compound & space group & system & method & result & observed \\
\hline
Cs$_{3}$Na$_{2}$TlV$_{2}$O$_{8}$ & Pm & - & r2SCAN & mass density 4.81 g/cc; energy above the convex hull of competing phases 3 meV atom⁻¹; E$_{coh}$ 4.66 eV per atom & - \\
rhombohedral RbGeI3 & R3m & - & r²SCAN+rVV10 & mass density 4.34 g/cc; E$_{coh}$ 2.71 eV per atom & - \\
Lu$_{2}$O$_{3}$ & Ia-3 & - & r2SCAN & mass density 9.51 g/cc; energy above the convex hull of competing phases -601 meV atom⁻¹; E$_{coh}$ 7.30 eV per atom & density = 9.4 g/cm³ (powder) \\
Ir5Sn6Bi & I4mm & - & r2SCAN & mass density 12.82 g/cc; energy above the convex hull of competing phases 32 meV atom⁻¹; E$_{coh}$ 5.00 eV per atom; D(E$_{F}$) 0.14 per eV per atom & - \\
HfTiPt4Zn2 & P4/mmm & - & r2SCAN & mass density 15.46 g/cc; energy above the convex hull of competing phases 12 meV atom⁻¹; E$_{coh}$ 5.53 eV per atom; D(E$_{F}$) 0.13 per eV per atom & - \\
NdWN$_{3}$ & Pna2$_{1}$ & - & HSEsol & mass density 10.02 g/cc; energy above the convex hull of competing phases -64 meV atom⁻¹ & - \\
W4SiO12 & C2/c & - & r²SCAN+U & mass density 5.36 g/cc & - \\
MgHg$_{2}$ & I4/mmm & - & r2SCAN & mass density 10.84 g/cc; E$_{coh}$ 1.01 eV per atom; D(E$_{F}$) 0.253 per eV per atom & - \\
Th3RuAsO4Te & P4/nmm & no spin & r2SCAN & mass density 9.55 g/cc; E$_{coh}$ 7.00 eV per atom; D(E$_{F}$) 0.28 per eV per atom & - \\
Th3N4 & I-43d & - & r²SCAN+rVV10 & mass density 11.33 g/cc; energy above the convex hull of competing phases 92 meV atom⁻¹; E$_{coh}$ 7.23 eV per atom & Th3N4 (hexagonal, R-3m): density = 10.55 g/cm³ (X-ray) \\
Cs$_{4}$Ru(CN)$_{6}$ & C2/m & - & r²SCAN+rVV10 & mass density 3.15 g/cc; E$_{coh}$ 5.41 eV per atom & - \\
BeTaBO$_{5}$ & P2$_{1}$/c & - & r2SCAN & mass density 6.77 g/cc; energy above the convex hull of competing phases 121 meV atom⁻¹; E$_{coh}$ 6.84 eV per atom & - \\